the reaction Mo(OH)N* → MoON* + H* on Mo/N-terminated β-Mo2N(001) | r2SCAN+rVV10//rev-vdW-DF2 (remark: the same calculation in rev-vdW-DF2 missed its lab check) | intrinsic activation energy of the surface step, from the adsorbed reactant 1.33 eV
decomposition of adsorbed CHCC(O)CHC to adsorbed CCHCO and adsorbed CHC on the Ir(211) surface | optB88-vdW//rev-vdW-DF2 (remark: the same calculation in rev-vdW-DF2 missed its lab check) | intrinsic activation energy of the surface step, from the adsorbed reactant 1.15 eV
elementary step c-[BBB]* → BBB* on Mo(321) | r2SCAN+rVV10//rev-vdW-DF2 (remark: the same calculation in rev-vdW-DF2 missed its lab check) | intrinsic activation energy of the surface step, from the adsorbed reactant 0.13 eV
cleavage of oxygen from surface-bound MoOI$_{3}$, with MoI$_{3}$ and O both staying adsorbed, on tetragonal MoSi$_{2}$(112) terminated by silicon | r2SCAN+rVV10//rev-vdW-DF2 (remark: the same calculation in rev-vdW-DF2 missed its lab check; the saddle has no imaginary mode on a rigid slab; further bonds break past the saddle) | intrinsic activation energy of the surface step, from the adsorbed reactant 0.15 eV
the reaction H2* → 2 H* on Ru(10-15) precovered with 2.4 (Cp) per nm², 1.69 nm² cell | optB88-vdW//rev-vdW-DF2 (remark: the same calculation in rev-vdW-DF2 missed its lab check on clean surfaces' barriers; the search may have missed a lower arrangement of the layer) | intrinsic activation energy of the surface step, from the adsorbed reactant 0.01 eV | reverse activation energy relative to the separately adsorbed products 0.63 eV | transition-state energy relative to the gas-phase reactant -0.47 eV
the reaction CH3NH2* → CH3* + NH2* on Si-terminated tetragonal WSi2(112) | RPBE//rev-vdW-DF2 | intrinsic activation energy of the surface step, from the adsorbed reactant 1.66 eV | transition-state energy relative to the gas-phase reactant 0.91 eV
decomposition of adsorbed CF$_{3}$C(O)CC(CF$_{3}$)O to adsorbed CC(CF$_{3}$)O and adsorbed CF$_{3}$CO on the Rh(111) surface | rev-vdW-DF2 (remark: this method missed its lab check) | intrinsic activation energy of the surface step, from the adsorbed reactant 0.64 eV
Ir(CO)(ads) → Ir(ads) + CO(ads) on IrSi(011) (Si termination, axis order b < a < c) | optB88-vdW//rev-vdW-DF2 (remark: the same calculation in rev-vdW-DF2 missed its lab check) | intrinsic activation energy of the surface step, from the adsorbed reactant 1.48 eV